Simulation summary

We ran a calculation of effective masses (r2SCAN on HSE06's structure, without spin-orbit coupling) on Mg₂GaSbN₄ (Pmn2₁, orthorhombic) and found that its electron mass in the lightest direction is 0.18 mₑ, its electron mass in the heaviest direction is 0.23 mₑ, its density-of-states mass of the electrons is 0.20 mₑ, its electrons' distance to the next band at their edge is 2.00 eV, its electrons' least distance to the next band, among the states near their edge is 1.87 eV and its distance from the electrons' edge to the other spin's is 0.00 eV.
We ran r2SCAN+rVV10 on Mg2Sn2As3P (C2) and found that its electron mass in the lightest direction is 0.11 mₑ, its electron mass in the heaviest direction is 0.13 mₑ, its electrons' distance to the next band at their edge is 0.57 eV, its electrons' least distance to the next band, among the states near their edge is 0.50 eV, its distance from the electrons' edge to the other spin's is 0.00 eV and its hole mass in the lightest direction is 0.27 mₑ.
When Cd2ZnSe3 (Cc) is calculated with r2SCAN+rVV10, the electron mass in the lightest direction is 0.11 mₑ, the electron mass in the heaviest direction is 0.11 mₑ, the electrons' distance to the next band at their edge is 1.61 eV, the electrons' least distance to the next band, among the states near their edge is 1.52 eV, the distance from the electrons' edge to the other spin's is 0.00 eV and the hole mass in the lightest direction is 0.68 mₑ.
When TiSnO₄ (Cmmm, orthorhombic) is calculated with a calculation of effective masses (r2SCAN on HSE06's structure, without spin-orbit coupling), the electron mass in the lightest direction is 0.68 mₑ, the electron mass in the heaviest direction is 0.95 mₑ, the density-of-states mass of the electrons is 0.76 mₑ, the electrons' distance to the next band at their edge is 1.15 eV, the electrons' least distance to the next band, among the states near their edge is 1.00 eV and the distance from the electrons' edge to the other spin's is 0.00 eV.
When Cs₂AgScBr₆ (Fm-3m, cubic) is calculated with DFT (r2SCAN), the electron mass in the lightest direction is 5.95 mₑ, the electron mass in the heaviest direction is 5.95 mₑ, the electrons' distance to the next band at their edge is 0.02 eV, the electrons' least distance to the next band, among the states near their edge is 0.00 eV, the distance from the electrons' edge to the other spin's is 0.00 eV and the hole mass in the lightest direction is 0.88 mₑ.
When Ca2Cu2HfS5 (C2/m) is calculated with DFT (r2SCAN), the electron mass in the lightest direction is 0.27 mₑ, the electron mass in the heaviest direction is 3.08 mₑ, the electrons' distance to the next band at their edge is 1.76 eV, the electrons' least distance to the next band, among the states near their edge is 1.66 eV, the distance from the electrons' edge to the other spin's is 0.00 eV and the hole mass in the lightest direction is 0.45 mₑ.
When beta-niobium oxynitride is calculated with DFT (r2SCAN), the electron mass in the lightest direction is 1.07 mₑ, the electron mass in the heaviest direction is 1.67 mₑ, the electrons' distance to the next band at their edge is 0.56 eV, the electrons' least distance to the next band, among the states near their edge is 0.32 eV, the distance from the electrons' edge to the other spin's is 0.00 eV and the hole mass in the lightest direction is 0.86 mₑ.
We ran a calculation of effective masses (r2SCAN on HSE06's structure, without spin-orbit coupling) on Zn4Ta2O9 (P-3c1) and found that its electron mass in the lightest direction is 0.46 mₑ, its electron mass in the heaviest direction is 0.85 mₑ, its density-of-states mass of the electrons is 0.55 mₑ, its electrons' distance to the next band at their edge is 0.51 eV, its electrons' least distance to the next band, among the states near their edge is 0.24 eV and its distance from the electrons' edge to the other spin's is 0.00 eV.
We ran a calculation of effective masses (r2SCAN on HSE06's structure, without spin-orbit coupling) on zinc-blende beryllium selenide (F-43m, cubic) and found that its electron mass in the lightest direction is 0.35 mₑ, its electron mass in the heaviest direction is 0.35 mₑ, its density-of-states mass of the electrons is 0.82 mₑ, its electrons' distance to the next band at their edge is 1.56 eV, its electrons' least distance to the next band, among the states near their edge is 1.55 eV and its distance from the electrons' edge to the other spin's is 0.00 eV.
When Sr₄Ti₃O₁₀ (I4/mmm, tetragonal) is calculated with DFT (r2SCAN), the electron mass in the lightest direction is 0.45 mₑ, the electrons' distance to the next band at their edge is 0.02 eV, the electrons' least distance to the next band, among the states near their edge is 0.01 eV, the distance from the electrons' edge to the other spin's is 0.00 eV, the hole mass in the lightest direction is 1.91 mₑ and the hole mass in the heaviest direction is 7.05 mₑ.
We ran DFT (r2SCAN) on Cu₂ZnSiSe₂S₂ (P1, triclinic) and found that its electron mass in the lightest direction is 0.20 mₑ, its electron mass in the heaviest direction is 0.21 mₑ, its electrons' distance to the next band at their edge is 0.58 eV, its electrons' least distance to the next band, among the states near their edge is 0.50 eV, its distance from the electrons' edge to the other spin's is 0.00 eV and its hole mass in the lightest direction is 0.40 mₑ.
When Sr16Co7InNb8O48 (Fm-3m) is calculated with r2SCAN+U, the electron mass in the lightest direction is 0.65 mₑ, the electron mass in the heaviest direction is 0.65 mₑ, the electrons' distance to the next band at their edge is 0.00 eV, the electrons' least distance to the next band, among the states near their edge is 0.00 eV, the distance from the electrons' edge to the other spin's is 0.00 eV and the hole mass in the lightest direction is 6.52 mₑ.
We ran r2SCAN+rVV10 on AgMg₂InTe₄ (I-42m, tetragonal) and found that its electron mass in the lightest direction is 0.17 mₑ, its electron mass in the heaviest direction is 0.20 mₑ, its electrons' distance to the next band at their edge is 1.09 eV, its electrons' least distance to the next band, among the states near their edge is 1.03 eV, its distance from the electrons' edge to the other spin's is 0.00 eV and its hole mass in the lightest direction is 0.75 mₑ.
When thortveitite-type scandium pyrogermanate (C2/m, monoclinic) is calculated with DFT (r2SCAN), the electron mass in the lightest direction is 1.73 mₑ, the electron mass in the heaviest direction is 3.44 mₑ, the density-of-states mass of the electrons is 2.78 mₑ, the electrons' distance to the next band at their edge is 0.53 eV, the electrons' least distance to the next band, among the states near their edge is 0.26 eV and the distance from the electrons' edge to the other spin's is 0.00 eV.
We ran DFT (r2SCAN) on cubic cadmium peroxide (Pa-3, cubic) and found that its electron mass in the lightest direction is 2.51 mₑ, its electron mass in the heaviest direction is 2.51 mₑ, its electrons' distance to the next band at their edge is 1.68 eV, its electrons' least distance to the next band, among the states near their edge is 1.11 eV, its distance from the electrons' edge to the other spin's is 0.00 eV and its hole mass in the lightest direction is 1.24 mₑ.
When CaGa₄O₇ (C2/c, monoclinic) is calculated with DFT (r2SCAN), the electron mass in the lightest direction is 0.37 mₑ, the electron mass in the heaviest direction is 0.39 mₑ, the electrons' distance to the next band at their edge is 2.95 eV, the electrons' least distance to the next band, among the states near their edge is 2.73 eV, the distance from the electrons' edge to the other spin's is 0.00 eV and the hole mass in the lightest direction is 1.00 mₑ.